Calculations on the reaction [C8H17O3P]H* + Ru(EtCp)2 → [C8H17O3P]Ru(EtCp)* + EtCpH (Ru(EtCp)2 = bis(ethylcyclopentadienyl)ruthenium) at a full inhibitor layer of octylphosphonic acid (bound by OctPO3H2 → PC8H18O3* + ½ H2; 5.0 per nm²) on bare TiN(100) (1.78 nm² cell) with r²SCAN+rVV10 (remark: not checked against measurements; from a constrained structure, not a true saddle) yield a TS energy relative to separated reactants of 7.71 eV.

With transition-state theory on optB88-vdW//r²SCAN+rVV10, we obtain for the reaction [C4H9S]* + Hf(MeCp)2Me2 → Me* + [C4H9S]Hf(MeCp)2Me (Hf(MeCp)2Me2 = dimethylbis(methylcyclopentadienyl)hafnium) at a full inhibitor layer of butanethiol (bound by BuSH → C4H9S* + ½ H2; 5.7 per nm²), less one molecule per cell, on clean ruthenium (0001) surface (1.57 nm² cell, gas at 10 Pa) (remark: not checked against measurements; from a constrained structure, not a true saddle; with estimated vibrations) a lg(k/s⁻¹) for the reaction starting from the adsorbed state, 250 °C of -31.4.